Q: What does r²SCAN give for monoclinic TiVO4 in Pc (remark: doubtful: it includes the strain energy of another functional's geometry)?
A: The ΔH_f is -3.0 eV per atom.

Task: estimate the PBEsol result for W3MoO12 in Pmm2 (+3% uniaxial strain along [010]).
Answer: a-axis length 5.223 Å, cell length b 10.92 Å, c-axis length 3.929 Å, mass density 6.220 g/cm3, average nearest-neighbour interatomic distance 1.826 Å and distance from oxygen to the closest atom in its first coordination shell 1.717 Å

Q: What does PBEsol give for tetragonal Pb2FeNbO6 in P4/mmm?
A: The V/N is 12 Å3/atom.

Q: What does HSE06@PBE give for orthorhombic Pb3F5Br in Cmc2_1 (under an applied pressure of 4.5 GPa)?
A: The computed direct band gap is 4.809 eV.

Q: What does PBE+D3 give for monoclinic ordered AlP0.25As0.5Sb0.25 in Pm?
A: The V/N is 24 Å3/atom.

Q: What does PBE give for trigonal ordered Ga0.5Al0.5N in P3m1 ((0001) biaxial strain, ε = -2%)?
A: The V/N is 11 Å3/atom.

Q: What does PBEsol give for TiPtSi in F-43m?
A: The lowest zone-centre optic mode frequency (negative when imaginary) is 258.0 cm-1.

Task: estimate the LDA result for 4H-ZnS ((0001) plane strained biaxially by +3.6%, remaining dimensions unchanged).
Answer: E_strained − E_unstrained 28.41 meV per atom and mean biaxial stress (tension positive) 6.148 GPa

Task: estimate the PBEsol result for orthorhombic ordered Hf0.25Zr0.25Ti0.5O2 in Pmm2 ([001], [010] shear strain component = +1.5%).
Answer: E_strained − E_unstrained 0.226 meV per atom and τ 0.414 GPa

Task: estimate the HSE06@PBE result for MgZrCSe in P3m1.
Answer: computed direct band gap 1.961 eV

Q: What does PBEsol give for rhombohedral ordered Ga0.5Al0.5Sb in R3m ((0001) biaxial strain, ε = +1.2%) (remark: without LO-TO splitting)?
A: The top zone-centre optical mode is 313 cm-1.

Q: What does PBE+D3(BJ) give for hexagonal ZrReSe4 in P-6m2 (uniaxial [11-20] strain of +1.6%)?
A: The electronic DOS in a window of about ±0.2 eV centered on the Fermi energy is 0.590 states/eV per atom, the E_strained − E_unstrained is 0.224 meV per atom and the applied uniaxial stress (σ > 0 for tension) is 0.680 GPa.

Q: What does PET-OMAD-S (machine-learned potential) give for rhombohedral YScAl2P4 in R-3m?
A: The B_0 is 98 GPa.

Q: What does PBEsol give for orthorhombic MnFe2Pd4Pt5 in Pmm2?
A: The electronic DOS in a window of about ±0.4 eV centered on the Fermi energy is 0.936 states/eV per atom, the spin polarization P close to the Fermi level is -21.75 % and the largest atomic spin magnetic moment is 3.720 Bohr magnetons.

Task: estimate the r²SCAN result for orthorhombic ZrNbFe2 in Amm2.
Answer: electronic DOS in a window of about ±0.2 eV centered on the Fermi energy 1.011 states/eV per atom and average v_F 2.470 10⁵ m/s

Task: estimate the MACE-MPA-0+D3(BJ) (machine-learned potential) result for rhombohedral Sc2BiAlO6 in R3.
Answer: B_0 152 GPa

Q: What does AM05 give for monoclinic ordered In0.5Sc0.25Al0.25N in Cm (uniaxial [100] strain of +1%)?
A: The conduction-band effective mass is 0.19 m₀.

Q: What does optB88-vdW give for tetragonal PbTiO2Se in P4/mmm (remark: doubtful: it includes the strain energy of another functional's geometry)?
A: The ΔH_f is -1.8 eV per atom.

Q: What does B3LYP give for trigonal YScInN3 in P3m1?
A: The computed electronic band gap is 2.7 eV.

Task: estimate the LDA result for monoclinic WReS4 in P2_1/m (under an applied pressure of 2 GPa).
Answer: electronic DOS in a window of about ±0.4 eV centered on the Fermi energy 0.337 states/eV per atom

Q: What does MACE-MPA-0 (machine-learned potential) give for WMo4C5 in Amm2?
A: The Voigt–Reuss–Hill shear modulus is 167.7 GPa, the VRH Young's modulus is 439.6 GPa, the Hill-averaged Poisson ratio is 0.310, the longitudinal sound velocity v_l (polycrystalline) is 7.761 km/s, the v_t (polycrystal) is 4.069 km/s and the θ_D from elastic constants is 622.9 K.

Q: What does r²SCAN give for monoclinic ordered PtGe0.125Si0.875 in Pm ((010) plane strained biaxially by -2.25%, remaining dimensions unchanged)?
A: The electronic DOS in a window of about ±0.4 eV centered on the Fermi energy is 0.218 states/eV per atom, the E_strained − E_unstrained is 21.80 meV per atom and the mean biaxial stress (tension positive) is -10.41 GPa.

Q: What does PBEsol give for trigonal Zr2AlS3 in P-3m1 (under an applied pressure of 0.5 GPa)?
A: The electronic DOS in a window of about ±0.2 eV centered on the Fermi energy is 0.332 states/eV per atom.

Task: estimate the LDA result for rhombohedral CsHgAs3O6 in R3.
Answer: ΔH_f -1.3 eV per atom